First-principles data

Ru(EtCp)2 adsorbed on Ge(100)-(2×1), with one OH and one H on each dimer, and every OH on the same side of the row, associative (non-dissociative) adsorption at 0.78 nm⁻²; r2SCAN+rVV10; minimum non-bonding separation of adsorbate Ru from surface H 2.63 Å; largest change in Ru-C bond length on adsorption 0.021 Å